Computed values

isolated carbon adatom on an unsupported 2H-WSe2 monolayer / r²SCAN+rVV10 + spin-orbit coupling (remark: the same atoms are lower as another defect; such values missed their lab check) / acceptor ionization energy (0/−) 1.53 eV / (0/−) level's depth below the conduction band minimum -0.11 eV / ε(0/-1) − E_vac -3.56 eV
rock-salt TiN (Fm-3m), Zn_Ti-Vac_Ti complex, minimum-energy geometry along the jump path / RPBE (remark: a rival form or path lies close; not checked against measurements) / lowest principal value of the force dipole tensor (positive when it dilates the crystal) -5.1 eV / intermediate eigenvalue of the elastic dipole tensor (positive for lattice expansion) -2.3 eV / P1 (elastic dipole principal values ordered P1 ≥ P2 ≥ P3, positive for dilatation of the crystal) -2.3 eV
AlMe3 adsorbed on fluorinated α-Al2O3(0001), with 15.3 bridging F per nm², undissociated, 0.73 molecules/nm² / HSE06-D3//r²SCAN+rVV10 (remark: not checked against measurements; counts from the monomer, though the vapour can be largely dimers) / electronic adsorption energy ΔE_ads, exothermic negative -0.48 eV
post-reactive complex in the gas-phase reaction of Co(CH2CHCH2)(CO)3 with HCOOH to give Co(HCOO)(CO)3 and CH3CHCH2, spin singlet / ωB97M-V//ωB97X-D3(BJ) (remark: not checked against measurements) / ΔH(298 K) relative to separated reactants -41.6 kJ/mol
ZnO (hexagonal, P63mc) with 6.25% Be occupancy on the Zn site (2.6×10²¹ cm⁻³), neutral dopants in a periodic supercell, undoped r2SCAN lattice parameters, without SOC / LAK on r²SCAN geometries (remark: not checked against measurements) / electron–dopant scattering potential (rms matrix element × cell volume) for states 0.60 Å⁻¹ apart and 1.05 eV from the band edge 34 eV Å³
RuAl(110) (clean surface), surface Al atom (bonded to 6 Ru and 3 Al, and to Cl of the adsorbate; level with the adsorbate-free surface's top heavy atom; one of 2 alike) beside reacted SiMe2Cl2 (split into C2H6Si (on Ru) and 2 × Cl (on Al and Ru)), at a coverage of 1.00/nm² / r²SCAN ΔSCF on r²SCAN+rVV10 geometries (remark: its lab check passed, but had no case like this; its calibration, in a metal, may not carry over; other products may be lower) / Al 2p3/2 binding energy (referenced to the Fermi level, calibrated to one measured line) 72.23 eV
the aqueous cleavage of the Sn-O bond of Sn(OH)3-OSn(OH)3 (a cluster model of SnO2) by HF2⁻, 1 further explicit water, etchant at 1 mol/L, a path on which the metal first binds the new group / ωB97M-V/C-PCM//B3LYP-D4 (remark: this method missed its lab check; the change with temperature is unreliable; the metal has fewer neighbors than in many solids, so may react far more easily than its film; the metal may hold too few waters; with so few waters the separated reactants lie too high, so the etchant seems too reactive; ωB97M-V's barriers on metals are below measured ones; forms with a further bridge, which can be much lower, were left out) / log10 of the reaction rate per bond in 1/s from the Eyring equation at 80 °C with 1 M etchant 5.0
adsorbate-free TiN(100) versus a-Si3N4 with coverages of 4.3 NH2 nm⁻² and 4.3 NH nm⁻², initial uptake of RuO4 after the inhibitor HCOOH (100 Pa; a full layer wherever it stays), precursor partial pressure 10 Pa / transition-state theory on optB88-vdW//r²SCAN+rVV10 (no better than guessing on published processes) (remark: r2SCAN+rVV10 missed its lab check on sticking probabilities; first steps on ideal surfaces, not a film's selectivity; one patch of a glass that a learned potential made; the slab has a lower form; this approach missed its lab check on selectivity; uptake on Si3N4 may be too low) / log₁₀(r(TiN(100))/r(Si3N4)), T = 150 °C 4.7 / log₁₀(r(TiN(100))/r(Si3N4)), T = 250 °C 3.7 / log₁₀(r(TiN(100))/r(Si3N4)), T = 350 °C 3.1
gaseous Y(NHMe)2, name: bis(methylamido)yttrium / ωB97M-V//ωB97X-D3(BJ) (remark: not checked against measurements) / adiabatic electron affinity Eea 0.76 eV
Cl substituting for Sc at the coincidence interface of Al3Sc(111) with Ru(0001), one solute atom per 0.87 nm², matched at 3:13 surface cells, rotated by 16.1°, Ru strained by 2.7% and 2.7% / RPBE (remark: the same calculation in r2SCAN missed its lab check; an idealized interface, with no sites tried inside the Ru; the conductor would break within itself first) / Rice-Wang change in work of separation per solute atom, solute on the Ru fracture surface (negative if embrittling) -1.67 eV
low-density amorphous InGaZnO4 (4.75 g/cm³), In atom (neighbours O at 2.04, 2.16 and 2.16 Å; nearest metal Zn at 2.96 Å; 1.96 Å from the defect) with the most spin in its sphere at an O vacancy (charge +1; the missing O was bonded to 2 In and 1 Zn; nearest metals In at 2.0 Å, In at 2.5 Å, Zn at 2.7 Å, Ga at 3.3 Å and In at 3.6 Å) / r2SCAN (remark: a learned potential made the glass; this form is never the stable one in HSE06) / l = 0 component of the spin population in the atom's PAW augmentation sphere 0.145 electrons / spin-up minus spin-down p occupancy of the atom's PAW sphere 0.092 electrons / atomic d spin population ρd within the PAW radius -0.002 electrons
[Bi(NH3)3(H2O)3]³⁺ complex in water, roughly octahedral, singlet / B3LYP-D4/C-PCM with no outer waters / shortest bond length from Bi to ammonia 2.384 Å / longest bond length from Bi to ammonia 2.389 Å / shortest Bi–OH2 bond length 2.599 Å / largest Bi–Ow bond distance 2.613 Å